First-principles data

diamond cubic Si, Cᵢ-Oᵢ complex, charge +1, spin 1/2, about Cs symmetry, nucleus: Si with 4 Si at 2.32 to 2.36 Å, 3.38 Å from the atom with the most spin, mean of 2 alike
functional: PBEsol on HSE06 geometries
remark: sensitive to the k-mesh; rough, as it's sensitive to the k-mesh; the isotropic part lacks core polarization
isotropic ²⁹Si hyperfine parameter A_iso: -29.0 MHz
anisotropic ²⁹Si hyperfine constant b (A∥ = a + 2b): -1.93 MHz